{"formula": "splitting of the cyclic adsorbate CH(O)CHCHCHCHCH into adsorbed C₆H₆ and one oxygen adatom on the (111) face of molybdenum", "xc": "rev-vdW-DF2", "remark": "this method missed its lab check", "activation barrier from the adsorbed reactant [eV]": 0.25}
{"formula": "the reaction CNH2* → CNH* + H* on Ru(0001)", "xc": "r2SCAN+rVV10//rev-vdW-DF2", "remark": "the same calculation in rev-vdW-DF2 missed its lab check", "activation barrier from the adsorbed reactant [eV]": 1.25}
{"formula": "dissociation of adsorbed CCHCHC into 2 adsorbed CHC on the Al/Ni-terminated NiAl(110) surface", "xc": "rev-vdW-DF2", "remark": "this method missed its lab check", "activation barrier from the adsorbed reactant [eV]": 1.41}
{"formula": "breakdown of CCCCC already adsorbed on Co/Si-terminated CoSi(100) into CCC* and C2*", "xc": "RPBE//rev-vdW-DF2", "activation barrier from the adsorbed reactant [eV]": 1.11}
{"formula": "the reaction TiF2* → TiF* + F* on Si-terminated C49-TiSi2(021) (axes a < c < b)", "xc": "RPBE//rev-vdW-DF2", "remark": "the surface itself rearranges", "activation barrier from the adsorbed reactant [eV]": 0.39}
{"formula": "the reaction Al(CH2CHCH2)(N(CH3)2)2* → Al(CH2CHCH2)(N(CH3)2)* + N(CH3)2* on Al/Co-terminated CoAl(110)", "xc": "optB88-vdW//rev-vdW-DF2", "remark": "the same calculation in rev-vdW-DF2 missed its lab check; the program warned about an electronic state", "activation barrier from the adsorbed reactant [eV]": 0.67}
{"formula": "reaction AlH(acac)* → Al(acac)* + H* on Al-terminated RuAl(100)", "case": "acac: acetylacetonate", "xc": "rev-vdW-DF2", "remark": "this method missed its lab check", "activation barrier from the adsorbed reactant [eV]": 1.20}
{"formula": "the reaction CH2CCCHCHCH* → CH2CCCHCHC* + H* on Rh(211)", "xc": "rev-vdW-DF2", "remark": "this method missed its lab check", "activation barrier from the adsorbed reactant [eV]": 0.50}
{"formula": "bond scission of adsorbed C₂H₅ that gives CH₃CH* and H* on iridium (111)", "xc": "optB88-vdW//rev-vdW-DF2", "remark": "the same calculation in rev-vdW-DF2 missed its lab check", "activation barrier from the adsorbed reactant [eV]": 0.44}
{"formula": "the reaction Mo(C6H6)* → Mo* + C6H6* on Si-terminated hexagonal MoSi2(10-11)", "xc": "optB88-vdW//rev-vdW-DF2", "remark": "the same calculation in rev-vdW-DF2 missed its lab check; the saddle has no imaginary mode on a rigid slab; a much lower path may exist; DFT didn't follow the whole path", "activation barrier from the adsorbed reactant [eV]": 2.85}
{"formula": "the reaction MoH(NH3)Cp2* → MoHCp2* + NH3* on Mo/N-terminated β-Mo2N(001)", "xc": "r2SCAN+rVV10//rev-vdW-DF2", "remark": "the same calculation in rev-vdW-DF2 missed its lab check", "activation barrier from the adsorbed reactant [eV]": 0.62}
{"formula": "dissociation of adsorbed CCCC into 2 adsorbed C2 on the Al-terminated Al₃Ti(110) surface", "xc": "rev-vdW-DF2", "remark": "this method missed its lab check", "activation barrier from the adsorbed reactant [eV]": 0.86}
{"formula": "CH₂(ads) → CH(ads) + H(ads) on Si-terminated Mo₅Si₃(110)", "xc": "optB88-vdW//rev-vdW-DF2", "remark": "the same calculation in rev-vdW-DF2 missed its lab check", "activation barrier from the adsorbed reactant [eV]": 0.64}
{"formula": "reaction HCl* → Cl* + H* on Ni/Si-terminated NiSi(010) (axes b < a < c)", "xc": "optB88-vdW//rev-vdW-DF2", "remark": "the same calculation in rev-vdW-DF2 missed its lab check", "activation barrier from the adsorbed reactant [eV]": 0.09, "energy of the transition state relative to the gas-phase reactant [eV]": -0.16}
{"formula": "the reaction Ti(N(CH3)2)2(NH2)Cl2* → Ti(N(CH3)2)2(HCl)(NH)Cl* on N/Ti-terminated TiN(100)", "xc": "optB88-vdW//rev-vdW-DF2", "remark": "the same calculation in rev-vdW-DF2 missed its lab check; only an estimate, as no saddle converged", "activation barrier from the adsorbed reactant [eV]": 1.52}
{"formula": "TaBr₄(ads) → TaBr₃(ads) + Br(ads) on Al-terminated Al₃Ta(110)", "xc": "optB88-vdW//rev-vdW-DF2", "remark": "the same calculation in rev-vdW-DF2 missed its lab check", "activation barrier from the adsorbed reactant [eV]": 0.34}